Computed values

DFT (PBEsol) run on wurtzite GaP (P6_3mc, no. 186) finished: bulk modulus = 85 GPa [experiment: GaP (F-43m): bulk modulus = 91.43 GPa]